r2SCAN gives orthorhombic Fe3Co2Pt3 (space group Immm) an EFG asymmetry parameter η at the Co site of 0.23.

r2SCAN gives tetragonal Mg2NiAu4 (space group I4/mmm) an EFG asymmetry parameter η at the Au site of 0.93, an unsigned quadrupole coupling constant (QCC) of Au of 312 MHz and a highest nuclear quadrupole resonance frequency of gold of 177 MHz.

r2SCAN gives Ni2Pt2Cu (space group Immm) an EFG asymmetry parameter η at the Ni site of 0.29, a principal EFG component Vzz at the Pt site of 3.75 ×10²¹ V/m² and an EFG asymmetry parameter η at the Pt site of 0.80.

r2SCAN predicts that monoclinic KLiCuF6 (space group C2/m) has an EFG asymmetry parameter η at the Cu site of 0.05.

r2SCAN predicts that orthorhombic CaPtCuAl5 (space group Imm2) has an EFG asymmetry parameter η at the Cu site of 0.38.

r2SCAN gives orthorhombic Sr2PdPtIn4 (space group Amm2) an EFG asymmetry parameter η at the Pd site of 0.16, a principal EFG component Vzz at the Pt site of 16.2 ×10²¹ V/m² and an EFG asymmetry parameter η at the Pt site of 0.54.

r2SCAN predicts that Rh8PdPt2 (space group C2/m) has an EFG asymmetry parameter η at the Pd site of 0.75, a principal EFG component Vzz at the Pt site of -0.97 ×10²¹ V/m² and an EFG asymmetry parameter η at the Pt site of 0.73.

r2SCAN gives tetragonal CsK2IrO4 (space group I4/mmm) an EFG asymmetry parameter η at the O site of 0.53.

r2SCAN predicts that monoclinic WPt8Zn2 (space group C2/m) has an EFG asymmetry parameter η at the W site of 0.24.

r2SCAN gives LiThPt2Ga2 (space group P-3m1) an EFG asymmetry parameter η at the Pt site of 0.00.

r2SCAN gives orthorhombic Co2NiPt3 (space group Cmmm) an EFG asymmetry parameter η at the Ni site of 0.17.

r2SCAN gives tetragonal ZnCrIrO6 (space group P4_2nm) an EFG asymmetry parameter η at the Zn site of 0.53.